Compound & Space group & Case & Functional & Remark & γ$_{surf}$ [J/m2] \\
\hline
potassium thallium selenide KTl$_{3}$Se$_{2}$ & C2/m & (2 0 1) facet & r2SCAN meta-GGA & - & 0.11 \\
hafnium niobium carbide Hf$_{2}$Nb$_{2}$C$_{3}$ & R$\bar{3}$m & (0001) facet & DFT (PBEsol) & - & 2.57 \\
NbRu intermetallic & Immm & (1 2 3) facet & r2SCAN meta-GGA & - & 2.37 \\
BaLa2Te3 & P-3m1 & (10-12) surface & r2SCAN+rVV10 & - & 0.52 \\
Sr3BiN & P63/mmc & (10-11) surface & r2SCAN meta-GGA & may be polar & 0.69 \\
dirhodium trioxide(2 1 1) & Pbcn & - & r2SCAN meta-GGA & - & 1.96 \\
NbRe intermetallic & Cmmm & (1 3 1) facet & r2SCAN meta-GGA & - & 3.01 \\
barium calcium titanium oxide BaCaTi$_{2}$O$_{6}$ & Amm2 & (1 0 0) facet & r2SCAN meta-GGA & - & 1.11 \\
yttrium hafnium nitride YHf$_{5}$N$_{4}$ & C2/m & (4 0 1) facet & r2SCAN meta-GGA & - & 2.00 \\
Cr$_{4}$Al intermetallic & I4/m & (0 0 1) facet & r2SCAN meta-GGA & - & 2.32 \\
HgGa4As4S & R3m & (11-20) surface & r2SCAN+rVV10 & - & 0.73 \\
palladium gold boride Pd$_{4}$AuB & C2/m & (2 0 $\bar{1}$) facet & r2SCAN meta-GGA & - & 1.47 \\
inverse spinel NiFe2O4 & Imma & (211) surface & r2SCAN+U+rVV10 & may be polar & 1.87 \\
YRh$_{3}$In$_{2}$ intermetallic & P$\bar{3}$m1 & (10$\bar{1}$3) facet & r2SCAN meta-GGA & - & 1.43 \\
strontium lutetium oxide(1 3 0) & Cmcm & - & r2SCAN meta-GGA & - & 1.00 \\
zirconium niobium carbide ZrNb$_{5}$C$_{6}$ & C2/m & (1 3 1) facet & r2SCAN meta-GGA & - & 1.59 \\
PdAl intermetallic & R$\bar{3}$ & (10$\bar{1}$1) facet & r2SCAN+rVV10 & - & 1.91 \\
calcium cadmium antimonide CaCd$_{2}$Sb$_{2}$ & P$\bar{3}$m1 & (10$\bar{1}$3) facet & r2SCAN+rVV10 & - & 0.66 \\
Y8Sc7InO24 & P-1 & (1-10) surface & r2SCAN meta-GGA & - & 1.45 \\
Ni2ZrAl & Fm-3m & (111) surface, no spin & r2SCAN meta-GGA & - & 2.09 \\
scandium copper oxide Sc$_{3}$CuO & Cmcm & (1 3 1) facet & r2SCAN meta-GGA & - & 1.43 \\
6R-calcium disilicide(01$\bar{1}$5) & - & - & r2SCAN+rVV10 & - & 1.14 \\
AgCuAl$_{2}$Te$_{2}$Se$_{2}$(0 0 1) & C2 & - & r2SCAN+rVV10 & - & 0.72 \\
W24Mo7Sn & Fm-3m & (111) surface & DFT (PBEsol) & - & 3.32 \\
iron aluminum silicide Fe$_{2}$Al$_{3}$Si & Fd$\bar{3}$m & (3 3 1) facet & r2SCAN meta-GGA & - & 1.66 \\
LaAgSi2 & Cmcm & (150) surface & r2SCAN meta-GGA & - & 1.04 \\
CsCl-type CsF & Pm-3m & (100) surface & r2SCAN meta-GGA & perhaps lowered by a distortion & 0.24 \\
lanthanum diselenide(1 0 $\bar{2}$) & P2$_{1}$/c & - & r2SCAN+rVV10 & - & 0.78 \\
LiPdBi intermetallic & I4mm & (1 0 3) facet & r2SCAN meta-GGA & - & 0.52 \\
CdInAsS(11$\bar{2}$0) & R3m & - & r2SCAN meta-GGA & - & 0.49 \\
Cu2ZnSiTeSe3 & P1 & (100) surface & r2SCAN meta-GGA & - & 0.38 \\
CaNiAl$_{4}$ intermetallic & Cmcm & (1 1 2) facet, non-spin-polarized & r2SCAN meta-GGA & - & 1.27 \\